hydroxylated β-Ga2O3(010), with 5.8 terminal OH and 5.8 bridging OH per nm², Cl atom (in Cl3Ti; bonded to Ti; accepting an H bond from O) of the adsorbed product of the step O-H* + TiCl4 → O-TiCl3* + HCl, coverage 0.73 per nm² by PBEsol ΔSCF on r2SCAN+rVV10 geometries (remark: not checked against measurements; the product may have lower forms) -> Cl 2p3/2 binding energy shift relative to Cl bonded to Ti in gas-phase TiCl₄ -2.10 eV